Simulation summary

crystal & symmetry & system & method & result \\
\hline
orthorhombic Al3P2As & Imm2, #44 & - & PET-MAD-S 1.6 (machine-learned potential) & minimum optical phonon frequency ω_min at the Γ point (imaginary modes negative) 116.4 cm^-1 \\
rhombohedral AgNaF2 & R-3m, #166 & - & PBEsol & minimum optical phonon frequency ω_min at the Γ point (imaginary modes negative) 81.43 cm^-1; ⟨ε_∞⟩ 2.963; polarization-averaged long-wavelength refractive index 1.722 \\
C40 molybdenum disilicide & - & under uniaxial strain of +0.8% in the [1-100] direction & PBEsol & minimum optical phonon frequency ω_min at the Γ point (imaginary modes negative) 192.8 cm^-1 \\
tetragonal TeSe2 & P4_32_12, #96 & - & PET-MAD-S 1.6 (machine-learned potential) & minimum optical phonon frequency ω_min at the Γ point (imaginary modes negative) 23.50 cm^-1 \\
argutite (germanium dioxide) & - & applied [100]–[001] shear of +4.5% & PET-MAD-S 1.6 (machine-learned potential) & minimum optical phonon frequency ω_min at the Γ point (imaginary modes negative) 164.3 cm^-1 \\
trigonal TiMoN2 & P-3m1, #164 & constrained to the ZrMoN2 lattice & PBEsol & minimum optical phonon frequency ω_min at the Γ point (imaginary modes negative) 180.8 cm^-1 \\
monoclinic SnGe5Te6 & Pm, #6 & - & PET-MAD-S 1.6 (machine-learned potential) & minimum optical phonon frequency ω_min at the Γ point (imaginary modes negative) 38.40 cm^-1 \\
rhenium ditelluride (ReTe2) & - & atomically thin sheet & PBE & minimum optical phonon frequency ω_min at the Γ point (imaginary modes negative) 120.4 cm^-1 \\
monoclinic Al6P4SbAs & Pm, #6 & - & PET-MAD-S 1.6+D3(BJ) (machine-learned potential) & minimum optical phonon frequency ω_min at the Γ point (imaginary modes negative) 58.65 cm^-1 \\
wurtzite gallium arsenide & - & under uniaxial strain of -0.75% in the [11-20] direction & GFN1-xTB (tight binding) & minimum optical phonon frequency ω_min at the Γ point (imaginary modes negative) 46.68 cm^-1 \\
Ti2SiGe & C2/m & -1% biaxial strain in the (001) plane & PET-MAD-S 1.6 (machine-learned potential) & minimum optical phonon frequency ω_min at the Γ point (imaginary modes negative) 56.05 cm^-1 \\
cubic MgPb2TeO6 & - & - & r2SCAN & minimum optical phonon frequency ω_min at the Γ point (imaginary modes negative) -103.7 cm^-1 \\
rhombohedral tantalum disulfide (TaS2) & R-3m, #166 & - & vdW-DF2 & minimum optical phonon frequency ω_min at the Γ point (imaginary modes negative) 155.0 cm^-1 \\
hexagonal chromium disilicide (CrSi2) & P6_422, #181 & under uniaxial strain of +1.2% in the [0001] direction & PBE & minimum optical phonon frequency ω_min at the Γ point (imaginary modes negative) 202.6 cm^-1 \\
germanium carbide (GeC) & - & atomically thin sheet, uniaxial Δa/a_0 = +1.6%, with a the shortest lattice vector & PET-MAD-S 1.6 (machine-learned potential) & minimum optical phonon frequency ω_min at the Γ point (imaginary modes negative) 271.6 cm^-1 \\
rhombohedral TiSiC2 & R3m, #160 & - & SevenNet-0 (machine-learned potential) & minimum optical phonon frequency ω_min at the Γ point (imaginary modes negative) 163.9 cm^-1 \\
HfF2I2 & Cmmm & - & PET-OMAD-S+D3(BJ) (machine-learned potential) & minimum optical phonon frequency ω_min at the Γ point (imaginary modes negative) 32.33 cm^-1 \\
tetragonal ordered In0.5Ga0.5Se & P4/mmm, #123 & - & PBEsol & minimum optical phonon frequency ω_min at the Γ point (imaginary modes negative) 51.01 cm^-1 \\
1T-HfSe2 & P-3m1 & +3.6% shear strain between [11-20] and [0001] & optB88-vdW & minimum optical phonon frequency ω_min at the Γ point (imaginary modes negative) 88.98 cm^-1 \\
trigonal ScCu2InO4 & P-3m1, #164 & - & PBE & minimum optical phonon frequency ω_min at the Γ point (imaginary modes negative) 40.06 cm^-1 \\
orthorhombic Ir2NiAgAl4 & Cmmm, #65 & - & SevenNet-0 (machine-learned potential) & minimum optical phonon frequency ω_min at the Γ point (imaginary modes negative) 30.97 cm^-1 \\
AsPTe3 & C2/m & - & r²SCAN+rVV10 & minimum optical phonon frequency ω_min at the Γ point (imaginary modes negative) 37.01 cm^-1 \\
WMoO6 & P4mm & -1% biaxial strain in the (001) plane & PET-MAD-S 1.6 (machine-learned potential) & minimum optical phonon frequency ω_min at the Γ point (imaginary modes negative) -126.5 cm^-1 \\
CuNbO3 & R3c & - & MACE-MPA-0+D3(BJ) (machine-learned potential) & minimum optical phonon frequency ω_min at the Γ point (imaginary modes negative) -33.55 cm^-1 \\
InGaZnO4 & R3m & +1.2% biaxial strain in the (0001) plane & PBEsol & minimum optical phonon frequency ω_min at the Γ point (imaginary modes negative) 87.91 cm^-1 \\
cubic sodium arsenide (Na3As) & Fm-3m, #225 & under uniaxial strain of -0.5% in the [110] direction & PBEsol & minimum optical phonon frequency ω_min at the Γ point (imaginary modes negative) 90.08 cm^-1 \\
tetragonal ordered In0.5Al0.5P & P-4m2, #115 & +2% biaxial (001) strain at constant perpendicular cell length & PBEsol & minimum optical phonon frequency ω_min at the Γ point (imaginary modes negative) 61.77 cm^-1 \\
tetragonal ordered Zn0.5Hg0.5I2 & P-4m2, #115 & +2.4% biaxial (001) strain at constant perpendicular cell length & PET-OMat-S+D3(BJ) (machine-learned potential) & minimum optical phonon frequency ω_min at the Γ point (imaginary modes negative) 14.48 cm^-1 \\
monoclinic OsRu3As8 & C2/m, #12 & - & PET-OMat-S (machine-learned potential) & minimum optical phonon frequency ω_min at the Γ point (imaginary modes negative) 91.23 cm^-1 \\
tetragonal LaAgAl3 & I4mm, #107 & - & SevenNet-0 (machine-learned potential) & minimum optical phonon frequency ω_min at the Γ point (imaginary modes negative) 72.25 cm^-1 \\
h-boron nitride & - & under uniaxial strain of -2.4% in the [11-20] direction & rev-vdW-DF2 & minimum optical phonon frequency ω_min at the Γ point (imaginary modes negative) 27.38 cm^-1 \\
hexagonal ZnIn2TiN4 & P-6m2, #187 & - & PET-OMat-S (machine-learned potential) & minimum optical phonon frequency ω_min at the Γ point (imaginary modes negative) 74.20 cm^-1 \\